Calculated properties

Calculations on As at the Ge position (As_{Ge}) in half-Heusler VCoGe (1 of 8 replaced) with r²SCAN (remark: doubtful: the moment doesn't fit the electron count, so bands are partly filled on this k-mesh) yield a net spin moment of the cell of 0.689 μB and a largest spin moment on one atom of 0.330 μB.
With r²SCAN, we obtain for a (11-20) film of SrAl2H2 (about 14 Å thick, with F for the outermost H) a work function of 3.7 eV.
When LaGaO3 (R-3c) is measured, a = 5.579, c = 13.54 Å (high-temperature, LaAlO3 type, high-temperature phase, hexagonal axes). With r²SCAN, we obtain for rhombohedral LaGaO3 [R-3c] a lattice constant a of 5.539 Å and a lattice constant c of 13.36 Å.
Calculations on Ca2SiTe4 [No. 65] with mBEEF yield a formation energy of -0.9 eV per atom.
Calculations on BaPdAg2(11-20) [No. 166] (slab thickness = 4.6 Å) with LDA (remark: doubtful: it includes the strain energy of another functional's geometry) yield a surface energy of 1.1 J/m².
Calculations on InHS [P-1] with r2SCAN+D3(BJ) yield a theoretical widest gap near the Fermi level of 2.043 eV and a theoretical gap between filled and empty levels of 2.043 eV.
With PBEsol, we obtain for Y5Rh2O12 [No. 12] a mean distance from Rh to its 6 nearest neighbours of 1.959 Å.
With PBEsol, we obtain for the (110) surface of PdCu4Zn5 [P4/mmm] (6.3 Å film) (remark: doubtful: the cells may differ in a second way, such as a distortion that only some of them made, so their differences needn't come from the stated change) a surface energy of 1.4 J/m².
With HSEsol, we obtain for K4BeP2 [No. 166] a theoretical smallest direct gap of 1.771 eV.
With r²SCAN, we obtain for a (100) slab of NiAgZn4 (thickness ≈ 13 Å, indexed as {001} in the underlying tetragonal cell) a density of states within about 0.2 eV of the Fermi level of 0.296 states/eV per atom.
With DD-r2SCANH, we obtain for HfSn2Pt2S10 [No. 156] a theoretical widest gap near the Fermi level of 1.070 eV and a theoretical gap between filled and empty levels of 1.070 eV.
Calculations on a neutral La-site vacancy (V_{La}) in LaCu2O4 [No. 88] (28 atoms per supercell) with HSEsol yield a net spin moment of the cell of 1 μB and a largest spin moment on one atom of 0.288 μB.
With PBEsol, we obtain for Nb at the Sb position (Nb_{Sb}) in famatinite Cu3SbS4 [No. 121] (1 of 4 replaced) (remark: doubtful: the average over energy may be far from the value at the Fermi level itself, and can even change the other way) a density of states within about 0.4 eV of the Fermi level of 0.304 states/eV per atom.
Calculations on the (10-10) surface of ScPd2Sn [P63/mmc] (3.9 Å film) with r²SCAN yield a density of states within about 0.2 eV of the Fermi level of 0.553 states/eV per atom.
Calculations on the (10-10) surface of UPt3 [P63/mmc] (9.8 Å film) with HISS yield a density of states within about 0.2 eV of the Fermi level of 0.280 states/eV per atom, a spin polarisation near the Fermi level of 22.66 % and a largest spin moment on one atom of 1.978 μB.
With HSE06, we obtain for CaMnSb2(100) [No. 129] (slab thickness = 8.6 Å) (remark: not the ground state) a density of states within about 0.2 eV of the Fermi level of 0.242 states/eV per atom, a spin polarisation near the Fermi level of 55.54 % and a largest spin moment on one atom of 3.944 μB.